Task: estimate the MGGAC result for Be2PbZnTe4 (space group #156).
Answer: m_e* 0.73 m_0

Q: What does DFT (r2SCAN) give for Pb4CdTe5 (space group #87) (remark: doubtful: the gap is so narrow that the bands may be inverted)?
A: The m_e* is 0.17 m_0.